Crystal & Space group & Case & Functional & Remark & Formation-energy difference from S_Ru [eV] \\
\hline
RuAl & Pm-3m & S on Al's site near Al on Ru's site & r²SCAN & not checked against measurements; may not be converged with the cell's size & -0.45 \\